DFT results

Formula & Space group & System & Method & Remark & Result \\
\hline
amorphous InGaZnO_x (In/Ga/Zn molar ratio 3/1/1) & - & In atom (neighbours O at 2.09, 2.11, 2.15 and 2.21 Å; nearest metal In at 3.15 Å; 2.01 Å from the defect) with the most spin in its sphere at an O vacancy holding one H (charge 0; as H on metal; the missing O was bonded to 2 In, 1 Ga and 1 Zn; nearest metals In at 2.0 Å, In at 2.1 Å, In at 2.5 Å, Zn at 2.6 Å and Ga at 3.2 Å) & LAK on r²SCAN geometries & not checked against measurements; a learned potential made the glass; the isotropic part lacks core polarization; this form is never the stable one in HSE06 & isotropic hyperfine parameter a for In-115 2417 MHz; smallest-magnitude eigenvalue of the In-115 hyperfine matrix 2341 MHz; ¹¹⁵In hyperfine coupling tensor principal component (intermediate in magnitude) 2345 MHz; ¹¹⁵In hyperfine interaction along the principal axis of strongest coupling 2566 MHz \\
Cu3Al & Pmmn & Al on Cu's site, site of multiplicity 4 and symmetry m.., with the a axis shorter than b & r2SCAN & - & relaxation volume in a 128-site supercell 3.8 Å^3 \\
interfacial Co at coincident Cu(111)/Ti(0001) & - & areal solute density 1/0.66 nm⁻², commensurate 4:3 surface cells, θ = 30°, ε(Ti) = -0.6%, -0.6% & PBEsol & not checked against measurements; an idealized interface, with no sites tried inside the Ti & lowest segregation energy, referenced to a substitutional site in bulk Cu (negative values favour segregation) -0.55 eV \\
H at the Σ13 (431)[-111] symmetric tilt grain boundary in fcc Cu & - & 1.02 solute atoms per nm² & RPBE & the same calculation in r2SCAN missed its lab check & impurity segregation energy at its preferred segregation site, relative to its preferred site in bulk copper (negative if bound) -0.16 eV \\
H-capped (001) face of silicon with 2×1 periodicity & - & band of the Si-H stretch of SiH2 bonded to two Si (the lower in wavenumber of 2 such; one mode per cell) at the reacting site before the step H* + H* → H2(g) (with both atoms from the first of two neighbouring top atoms that aren't dimerised (SiH-H and GeH-H); each site atom also has an outer H), 2.4 nm² supercell & r²SCAN+rVV10 & - & ω$_{harm}$ 2162 cm^-1; Morse-corrected vibrational frequency 2085 cm^-1; ω$_{harm}$ (D in place of H) 1550 cm^-1 \\
isolated Rh atom on suspended pristine graphene & - & as adsorbed & r²SCAN+rVV10 & - & net atomic charge of Rh from Bader analysis 0.33 e; Hirshfeld atomic spin moment, Rh 0.86 μB; net spin moment 1 μB; closest Rh–C distance 2.28 Å \\
outward H diffusion at CoSi$_2$(111) (Si-terminated) & - & 2.0 H atoms/nm², from the lowest-energy site at a depth of 2.58–5.16 Å to the lowest-energy site within 2.58 Å below the surface & rev-vdW-DF2 & not checked against measurements; the thin clean slab is slightly more stable with its upper planes slid & energy barrier for the entire pathway, neglecting zero-point vibrational energy 0.24 eV; barrier zero-point correction ΔZPE -0.07 eV; attempt frequency ν$_0$ (T = 300 °C) 1.3e+13 s⁻¹ \\
HfZrO4 & Pc & W on Hf's site next to interstitial O, polar orthorhombic phase, Hf and Zr in alternate (001) planes, charge 0, on the O site with 2 Hf at 2.04 to 2.13 Å and 1 Zr at 2.17 Å, atom: O with 1 W at 1.84 Å, 1 O at 2.29 Å and 2 Zr at 2.39 to 2.40 Å, part of the defect & PBEsol ΔSCF on r²SCAN geometries & such values missed their lab check & O 1s binding energy minus its site-averaged value in the defect-free lattice -0.09 eV \\
alpha-calcium digermanide & - & structure optimized with r2SCAN & r²SCAN + SOC & - & ρ₀λ product along a (constant mean free path approximation) 102 ×10⁻¹⁶ Ω m²; ρλ along the c axis at constant λ 140 ×10⁻¹⁶ Ω m²; resistivity × mean free path (constant MFP, based on direction-averaged conductivity) 112 ×10⁻¹⁶ Ω m² \\
Ga-Zn-O in the amorphous phase (Ga:Zn at. ratio 5:1) & - & Ga atom (bonded to 4 O at 1.82 to 1.91 Å), no defects, quench #2 & HSE06 on r²SCAN geometries & such values missed their lab check; a learned potential made the glass & ⁷¹Ga quadrupole coupling C_Q (eQV_zz/h) -19.1 MHz \\
decomposition of surface-bound CH$_3$C(CH)NH$_2$ to surface-bound CH$_3$C(C)NH$_2$ and hydrogen adatom on Co(0001) & - & - & harmonic transition-state theory on r²SCAN+rVV10//rev-vdW-DF2 & the same calculation in rev-vdW-DF2 missed its lab check on barriers & log10 k$_f$(200 °C) in s⁻¹ 7.1; log10 k$_f$(300 °C) in s⁻¹ 8.2; log10 k$_f$(400 °C) in s⁻¹ 9.0; log10(k$_{rev}$/s⁻¹) at 300 °C, per site at unit coverages 8.1 \\
hexagonal Mg$_3$Pd & P6$_3$cm & structure optimized with r2SCAN & HSE06 + Boltzmann transport with a constant mean free path & the same calculation in r2SCAN missed its lab check & ordinary Hall coefficient for B ∥ a and ω$_{cτ}$ ≪ 1 at 295 K (R$_H$ < 0 for electrons) 1.09 ×10⁻¹⁰ m³/C; ordinary part of the weak-field Hall coefficient at 295 K for H//c (R$_H$ < 0 if electron-like) -1.15 ×10⁻¹⁰ m³/C; ordinary Hall coefficient R$_0$ in the weak-field limit at 295 K, averaged over directions (negative for electron-like carriers) 0.341 ×10⁻¹⁰ m³/C \\
gas-phase reaction TiCl4(OH2) → TiCl4 + H2O & - & - & ωB97M-V//PBE0-D3(BJ) & not checked against measurements & bond dissociation enthalpy at 298 K 31.6 kJ mol⁻¹; Gibbs free energy of reaction at 298 K and 1 bar -5 kJ mol⁻¹; Gibbs free energy of reaction at 500 K and 1 bar -30 kJ mol⁻¹; Gibbs free energy of reaction at 700 K and 1 bar -53 kJ mol⁻¹ \\
bare Pt(111) & - & C atom (in C5H5Ru; bonded to H, 2 C and Ru; one of 5 alike) of the adsorbed product of the step RuCp2 → Ru(C5H5)* + C5H5*, coverage 0.94 per nm² & RPBE ΔSCF on r²SCAN+rVV10 geometries & its lab check passed, but had no case like this; the program warned about the relaxation's electronic state; the product may have lower forms & E$_B$(C 1s) (E$_F$ = 0, calibrated to one experimental line) 284.41 eV \\
1L SnS$_2$ on 1L GaSe in parallel orientation with AbbA BcA registry & - & anion positions in capital letters, lowest plane first, strained to remove the lattice mismatch & optB86b-vdW & not checked against measurements & theoretical band gap E$_g$ 0.62 eV \\
normal Si-Si bond near the interface between Si(001) and Si$_4$O$_5$N$_2$ & - & 0.1 Å into the amorphous Si4O5N2 from interface 2, total charge 0, reaction: Si-Si + HF → Si-F + H-Si & r²SCAN + transition-state theory with a kT/h prefactor & one path at one site in one model; the reactants have a lower arrangement; not checked against measurements & log10 k$_f$ (k$_f$ in s⁻¹, ZPE-corrected) at 125 °C -3.1; log10 k$_f$ (k$_f$ in s⁻¹, ZPE-corrected) at 400 °C 3.7 \\
the first transition state in the aqueous cleavage of the Si-C bond of SiF3-CH(SiH3)2 (a cluster model of SiC or SiCO) by F⁻ & - & 3 further explicit waters, etchant at 1 mol/L, associative path; at this point: Si-F forms and Si-O forms & B3LYP-D4/C-PCM & - & Si–C(leaving group) distance 1.861 Å; imag. freq. (abs. value) 92 cm^-1 \\
gaseous GaCl3(OH2) & - & name: aquatrichlorogallium & r²SCAN-D4//ωB97X-D3(BJ) & not checked against measurements & vertical ionisation energy (VIE) 10.54 eV; adiabatic ionization energy (AIE) 10.22 eV; vertical EA 0.32 eV; EA (adiabatic, anion made up of loosely associated fragments) 1.60 eV; vertical detachment energy of the anion (weakly bound fragments) 3.67 eV \\
cubic yttrium(III) oxide & - & V$_{Y}$–Si$_{Y}$ complex, at the global minimum of its migration energy profile & r2SCAN & a rival form or path lies close; not checked against measurements & relaxation volume for q = -2, E$_F$ at the VBM 1.6 Å^3; relaxation volume for q = -2, E$_F$ at the CBM -7.1 Å^3 \\
decomposition of adsorbed SiCl$_3$CH$_3$ to adsorbed CH$_3$ and adsorbed SiCl$_3$ on the Ir(111) surface & - & - & rev-vdW-DF2 & not checked against measurements & reaction energy relative to isolated adsorbed species, without coadsorbate interactions -1.08 eV \\
zinc-blende SiGe & - & point defect Ni$_{i}$, chemically ordered alloy, most stable configuration at every charge state & r2SCAN & not checked against measurements & lowest principal value of the force dipole tensor at defect charge q = 0 (positive when it dilates the crystal) 2.1 eV; intermediate principal elastic dipole component, charge 0 (sign convention: positive = expansive) 2.1 eV; highest principal component of the elastic dipole tensor, P$_{max}$ (charge state 0, positive for expansion of the host) 4.8 eV \\
clean ruthenium (0001) surface & - & reaction SiH3(NiPr2) → SiH2(NiPr2)* + H* (SiH3(NiPr2) = (diisopropylamino)silane) at a full inhibitor layer of aniline (bound by aniline → C6H6N* + ½ H2; 1.9 per nm²), less one molecule per cell,, 1.57 nm² supercell, gas pressure 10 Pa & transition-state theory on r²SCAN+rVV10 & not checked against measurements; an upper limit; with estimated vibrations & log10 of the reactive sticking probability at 250 °C 0.0 \\
amorphous SiO$_2$ with 4.1 OH per 100 Å² of surface & - & WF6 adsorbed on a full inhibitor layer of bis(dimethylamino)dimethylsilane (bound by SiMe2(NMe2)2 + H* → SiC4H12N* + C2H7N; 2.1 per nm²), 1.45 nm² surface unit cell & rev-vdW-DF2//r²SCAN+rVV10 & not checked against measurements; one patch of a glass that a learned potential made; the slab has a lower form & energy of molecular adsorption, with negative values meaning bound -0.36 eV \\
Si dangling bond backed by two C and one N near the nitrided SiO$_2$/4H-SiC(11$\bar{2}$0) interface & - & 0.6 Å into the 4H-SiC from interface 1, total charge 0, reaction: Si-H + HF → Si-F + H2 & HISS & one path at one site in one model; an end point may not be fully relaxed; not checked against measurements & forward reaction barrier 1.40 eV \\